DFT results

We ran transition-state theory on HSE06-D3(BJ)//r2SCAN+rVV10 on the reaction MoF6 → MoF5* + F* at a full inhibitor layer of bis(dimethylamino)dimethylsilane (bound by SiMe2(NMe2)2 + H* → SiC4H12N* + C2H7N; 2.1 per nm²), less one molecule per cell, on a-SiO2 with an OH site density of 4.1 sites/nm² (1.45 nm² cell, gas at 10 Pa) (remark: not checked against measurements; a product has no bond to the surface, and might desorb; its electronic state is in doubt; one patch of a glass that a learned potential made; the product can fall back, so it assumes a further step that takes 1 s; the reference layer relaxed to a lower form; the slab has a lower form; with estimated vibrations) and found that its log10 of the net turnover frequency in s⁻¹ at 250 °C, neglecting competing reactions is -14.6, its log10 of the net turnover frequency in s⁻¹ at 400 °C, neglecting competing reactions is -11.3 and its log10 of the net turnover frequency in s⁻¹ at 550 °C, neglecting competing reactions is -9.1. When the reaction O-H* + HfCp(NMe2)3 → O-Hf(C5H5)(NMe2)2* + HNMe2 (HfCp(NMe2)3 = (cyclopentadienyl)tris(dimethylamido)hafnium) at a full inhibitor layer of isopropanol (bound by iPrOH + OH* → C3H7O* + H2O; 5.0 per nm²) on a-HfO2 with an OH site density of 6.7 sites/nm² (1.19 nm² cell, gas at 10 Pa) is calculated with transition-state theory on ωB97M-V//r2SCAN+rVV10 (remark: not checked against measurements; a surface atom is drawn up, over an unknown barrier; from a constrained structure, not a true saddle; one patch of a glass that a learned potential made; the final products' energy is unknown; with estimated vibrations), the log10 of the net turnover frequency in s⁻¹ at 150 °C, neglecting competing reactions is -76.1, the log10 of the net turnover frequency in s⁻¹ at 250 °C, neglecting competing reactions is -62.9 and the log10 of the net turnover frequency in s⁻¹ at 350 °C, neglecting competing reactions is -54.0. We ran transition-state theory on optB88-vdW//r2SCAN+rVV10 on the reaction N-H* + MoO2Cl2 → N-MoO2Cl* + HCl at a full inhibitor layer of trichloro(propyl)silane (bound by Si(nPr)Cl3 + H* → SiC3H7Cl2* + HCl; 2.6 per nm²) on amorphous Si3N4, surface groups: 4.3 NH2/nm² + 4.3 NH/nm² (1.16 nm² cell, gas at 10 Pa) (remark: not checked against measurements; from a constrained structure, not a true saddle; its edge-sharing tetrahedra may be unusually reactive; one patch of a glass that a learned potential made; the products lie above the transition state; the slab has a lower form; with estimated vibrations) and found that its log10 of the net turnover frequency in s⁻¹ at 250 °C, neglecting competing reactions is -4.9, its log10 of the net turnover frequency in s⁻¹ at 400 °C, neglecting competing reactions is -3.9 and its log10 of the net turnover frequency in s⁻¹ at 550 °C, neglecting competing reactions is -3.2. We ran transition-state theory on rev-vdW-DF2//r2SCAN+rVV10 on the reaction O-H* + MoCp2H2 → O-MoH2(C5H5)* + CpH (MoCp2H2 = bis(cyclopentadienyl)dihydridomolybdenum) on TiN(111), with a full layer of O in the places of the next N, and H on one O in three (0.93 nm² cell, gas at 10 Pa) (remark: this method missed its lab check on sticking probabilities; a higher saddle may lie on the way; a lower path may exist; with estimated vibrations) and found that its log10 of the net turnover frequency in s⁻¹ at 150 °C, neglecting competing reactions is -18.8, its log10 of the net turnover frequency in s⁻¹ at 250 °C, neglecting competing reactions is -15.4, its log10 of the net turnover frequency in s⁻¹ at 350 °C, neglecting competing reactions is -13.0 and its log10 of the net turnover frequency in s⁻¹ at 450 °C, neglecting competing reactions is -11.3. We ran transition-state theory on rev-vdW-DF2//r2SCAN+rVV10 on the reaction C3H9OSi* + H* → C3H10OSi at a full inhibitor layer of hexamethyldisilazane (bound by SiMe3(NHSiMe3) + H* → SiC3H9* + SiC3H11N; 2.7 per nm²) on amorphous Al2O3 with 7.2 OH per nm² (1.11 nm² cell) (remark: r2SCAN+rVV10 missed its lab check on layers' densities and losses; one patch of a glass that a learned potential made; the slab has a lower form) and found that its log10 of the net turnover frequency in s⁻¹ at 150 °C, neglecting competing reactions is 6.2, its log10 of the net turnover frequency in s⁻¹ at 250 °C, neglecting competing reactions is 8.6, its log10 of the net turnover frequency in s⁻¹ at 350 °C, neglecting competing reactions is 10.1 and its log10 of the net turnover frequency in s⁻¹ at 450 °C, neglecting competing reactions is 10.9. When the reaction [C4H9S]* + AlMe3 → Me* + [C4H9S]AlMe2* (AlMe3 = trimethylaluminium) at a full inhibitor layer of butanethiol (bound by BuSH → C4H9S* + ½ H2; 5.7 per nm²), less one molecule per cell, on bare (0001) face of ruthenium (1.57 nm² cell, gas at 10 Pa) is calculated with transition-state theory on optB88-vdW//r2SCAN+rVV10 (remark: not checked against measurements; from a constrained structure, not a true saddle; the product can fall back, so it assumes a further step that takes 1 s; the separated products may be too high; the top may be a constrained point on the way into the layer; with estimated vibrations), the log10 of the net turnover frequency in s⁻¹ at 150 °C, neglecting competing reactions is -5.0, the log10 of the net turnover frequency in s⁻¹ at 250 °C, neglecting competing reactions is -6.8 and the log10 of the net turnover frequency in s⁻¹ at 350 °C, neglecting competing reactions is -8.0. When the reaction Ru(EtCp)2 → Ru(EtCp)* + EtCp* (Ru(EtCp)2 = bis(ethylcyclopentadienyl)ruthenium) at a full inhibitor layer of butanal (bound by butanal → C4H7O* + ½ H2; 4.0 per nm²) on bare W(110) (1.48 nm² cell, gas at 10 Pa) is calculated with transition-state theory on r2SCAN+rVV10 (remark: not checked against measurements; from a constrained structure, not a true saddle; the final products' energy is unknown; the inhibitors move aside, over an unknown barrier; with estimated vibrations), the log10 of the net turnover frequency in s⁻¹ at 150 °C, neglecting competing reactions is -59.6, the log10 of the net turnover frequency in s⁻¹ at 250 °C, neglecting competing reactions is -48.6 and the log10 of the net turnover frequency in s⁻¹ at 350 °C, neglecting competing reactions is -41.0. We ran transition-state theory on optB88-vdW//r2SCAN+rVV10 on the reaction pyridine → C5H4N* + H* (by C-H scission) on bare (110) face of molybdenum (1.12 nm² cell, gas at 10 Pa) (remark: r2SCAN+rVV10 missed its lab check on sticking probabilities; assumes that the H is carried off) and found that its log10 of the net turnover frequency in s⁻¹ at 150 °C, neglecting competing reactions is 4.4, its log10 of the net turnover frequency in s⁻¹ at 250 °C, neglecting competing reactions is 4.4, its log10 of the net turnover frequency in s⁻¹ at 350 °C, neglecting competing reactions is 4.4 and its log10 of the net turnover frequency in s⁻¹ at 450 °C, neglecting competing reactions is 4.3. When the reaction HfCp2Cl2 → C10H9Cl2Hf* + H* (by C-H scission; HfCp2Cl2 = dichlorobis(cyclopentadienyl)hafnium) on bare Cu(111) (0.88 nm² cell, gas at 10 Pa) is calculated with transition-state theory on optB88-vdW//r2SCAN+rVV10 (remark: r2SCAN+rVV10 missed its lab check on sticking probabilities; assumes that the H is carried off), the log10 of the net turnover frequency in s⁻¹ at 150 °C, neglecting competing reactions is -8.1, the log10 of the net turnover frequency in s⁻¹ at 250 °C, neglecting competing reactions is -6.8, the log10 of the net turnover frequency in s⁻¹ at 350 °C, neglecting competing reactions is -5.9 and the log10 of the net turnover frequency in s⁻¹ at 450 °C, neglecting competing reactions is -5.2. We ran transition-state theory on r2SCAN+rVV10 on the reaction Cl* + Si2H6 → H* + SiH2(SiH3)Cl on Si0.5Ge0.5(100)-(2×1), with one Cl on each dimer atom (1.22 nm² cell, gas at 10 Pa) (remark: this method missed its lab check on sticking probabilities; a lower path may exist; a lower, reacted state exists; one random arrangement of the alloy) and found that its log10 of the net turnover frequency in s⁻¹ at 150 °C, neglecting competing reactions is -14.3, its log10 of the net turnover frequency in s⁻¹ at 250 °C, neglecting competing reactions is -11.5, its log10 of the net turnover frequency in s⁻¹ at 350 °C, neglecting competing reactions is -9.5 and its log10 of the net turnover frequency in s⁻¹ at 450 °C, neglecting competing reactions is -8.1.